DFT results

crystal  case  method  remark  removal energy (at the easiest site found, with any ligands taken from the surface) [eV]
Ge(110), H-capped at every top Ge atom, with Cl in place of 6.6 H per nm²  removal of one surface atom as GeCl(g), 1.36 nm² cell  HSE06//r²SCAN+rVV10  not checked against measurements; an upper bound  3.77
reconstructed hydroxylated tetragonal SrTiO3(001) with SrO termination, μ2-OH bridging two Sr plus lattice OH, after substitution of 6.6 OH/nm² by F  removal of one surface atom as SrF2(g), 1.21 nm² cell  r²SCAN+rVV10  not checked against measurements; an upper bound  4.39